Computed values

Cu2HgSiSSe3 (Cm) by r2SCAN meta-GGA → hole effective mass m_h* harmonically averaged over directions 0.266 mₑ
CuI2Br (P21/m) by r2SCAN meta-GGA → hole effective mass m_h* harmonically averaged over directions 1.367 mₑ
cubic Cd₃MgSe₄ (#215) by DFT (PBEsol) → hole effective mass m_h* harmonically averaged over directions 0.242 mₑ, Hill-averaged shear modulus G_H 15.39 GPa, VRH Young's modulus 41.95 GPa, elastic stiffness c11 62.98 GPa, elastic stiffness c12 45.32 GPa, elastic stiffness c44 22.31 GPa
rhombohedral Ac₄Cl₁₆Cs₃K (#166) by DFT (PBEsol) (remark: doubtful) → hole effective mass m_h* harmonically averaged over directions 3.612 mₑ